Task: estimate the r2SCAN result for ZrFeRu4 (F-43m).
Answer: mass density 9.761 g/cc, mean nearest-neighbor separation 2.688 Å, cell length a 7.212 Å and average distance from the Ru site to its 6 nearest neighbors 2.550 Å

Q: What does PBEsol give for Ti4VSe8 (C2/m)?
A: The mass density is 5.722 g/cc, the mean nearest-neighbor separation is 2.504 Å, the cell length a is 11.89 Å, the b-axis lattice constant is 7.026 Å, the c is 8.458 Å and the lattice parameter β (conventional cell) is 134.1 deg.